First-principles data

formula & space group & case & theory & nearest-neighbour Sb–S distance, charge state 0 [Å] & antimony displacement from the lattice site in the 0 charge state [Å] & nearest-neighbour Sb–S distance, charge state -1 [Å] & antimony displacement from the lattice site in the -1 charge state [Å] \\
\hline
molybdenite (molybdenum disulfide) & P63/mmc & Sb_Mo center & r2SCAN+rVV10 & 2.49 & 0.09 & 2.49 & 0.07 \\